{"compound": "N at the Σ5 (310)[001] symmetric tilt grain boundary in fcc Rh", "system": "1.09 solute atoms per nm²", "method": "DFT (PBEsol)", "remark": "the same calculation in r2SCAN missed its lab check", "strongest-binding-site segregation energy, relative to the most stable site in bulk Rh (negative if bound) [eV]": -1.31}